DFT results

Calculations on MnNi2 (C2/m) with DFT-PBEsol yield a formation energy of -0.06 eV per atom.
Calculations on Ti3Al (P63/mmc) (-2.4% biaxial strain in the (10-10) plane) with DFT-r2SCAN yield an energy relative to the unstrained cell of 13.98 meV/atom and a mean in-plane stress, positive in tension of -5.779 GPa.
Calculations on Mn5S6 (No. 163) with SevenNet-l3i5 (machine-learned potential) (remark: not the ground state) yield a bulk modulus of 60 GPa.
Calculations on RbBrF (I4/mmm) with TM yield a hole mass (harmonic mean over directions) of 2.085 m_e.
With DFT-r2SCAN, we obtain for germanium carbide (GeC) (No. 160) a hole mass (harmonic mean over directions) of 0.379 m_e.
Calculations on Fe3PtNi4 (C2/m) (-3% biaxial strain in the (010) plane) with DFT-PBEsol yield a longest distance from Fe to its first shell of neighbours of 2.569 Å and a strain normal to the (010) plane of 3.845 %.
Calculations on ZrRuFeGe (No. 216) with DFT-r2SCAN yield a shear modulus (Hill average) of 103.2 GPa, a Young's modulus (Hill average) of 266.3 GPa, an elastic constant C11 of 362.2 GPa, an elastic constant C12 of 135.9 GPa and an elastic constant C44 of 97.07 GPa.
With PBEsol+DMFT, we obtain for Fe3Sn4 (C2/m) (at 1.5 GPa) a largest lasting moment of a d shell in the paramagnet of 1.263 μB, a largest instantaneous moment of a d shell of 2.063 μB and a mass enhancement of the quasiparticles of 2.836.
Calculations on Mo2VSe6 (C2/m) with SevenNet-l3i5 (machine-learned potential) (remark: doubtful: it includes the strain energy of another functional's geometry) yield a formation energy of -0.55 eV per atom.
With DFT-PBEsol, we obtain for Zr3AlN (No. 63) (+1.5% [001] uniaxial strain) a density of states within about 0.2 eV of the Fermi level of 0.626 states/eV per atom, an energy relative to the unstrained cell of 2.390 meV/atom and a uniaxial stress, positive in tension of 3.058 GPa.
Calculations on CrMn2Br6 (No. 12) with rev-vdW-DF2 yield a magnetic moment of 1.55 μB per atom.
With GW (G₀W₀@r2SCAN), we obtain for HfZrMo4O16 (C2) (+1% biaxial strain in the (001) plane) an onset of strong absorption (10 per μm) of 4.970 eV, a reflectance at 589 nm of 14.07 %, a refractive index at 589 nm of 2.201, an extinction coefficient at 589 nm of 0.000, a refractive index at 193 nm of 2.689 and an extinction coefficient at 193 nm of 1.497.